Simulation summary

| crystal | case | functional | remark | E$_{des}$ of the etch product [eV] |
|---|---|---|---|---|
| (111)-oriented SrF$_{2}$ surface | reaction Sr(OCH3)2* → Sr vacancy + Sr(OCH3)2(g) at a top Sr atom (originally bonded to 7 F), 1.29 nm² cell | RPBE//r²SCAN+rVV10 | not checked against measurements | 4.42 |